DFT results

Compound, Symmetry, System, Functional, Remark, Result, expt.
Nb2O9Sr3Ti, P-3m1, -, DFT (PBEsol), -, ΔEf -3.09 eV per atom, -
CrGa4La, Pmma, -, DFT (PBE), -, cell volume per atom 19.4 Å3/atom, -
low cristobalite (O2Si), -, -, MACE-MPA-0 (machine-learned potential), -, bulk modulus B 17 GPa, "bulk modulus = 16.4 GPa (α-cristobalite, 298 K, adiabatic)"
cubic O3W, -, under uniaxial strain of -2.4% in the [111] direction, DFT (PBEsol), without LO-TO splitting, highest Γ-point phonon frequency 607 1/cm, -
Cd2TeSe, Cm, -, r2SCAN+D3(BJ), -, electron effective mass 0.09 m₀, -
MgBr2, R-3m, on the lattice of MgCl2, DFT-LDA, -, bulk modulus B 73 GPa, -
Cd3O10S3, P2_1, -, DFT (PBEsol), -, electron effective mass 0.86 m₀, -
hcp Cu, -, (0001) in-plane biaxial strain of -1.6%, GFN1-xTB (tight binding), -, wavenumber of the lowest-lying optical phonon at the Brillouin zone centre (negative if imaginary) 61.43 1/cm, -
GaSi, I-4m2, -, PW91, -, theoretical energy gap 0.00 eV, -
BaO6SrTi2, P4/mmm, (110) in-plane biaxial strain of -1.5%, DFT (PBEsol), -, electron effective mass 0.54 m₀, -
GeSi5, P3m1, P = 4 GPa, DFT (PBE), -, volume change -4.225 %, -
S4SnZr, -, ultrathin sheet, DFT (PBE), -, ionization energy 6.48 eV, -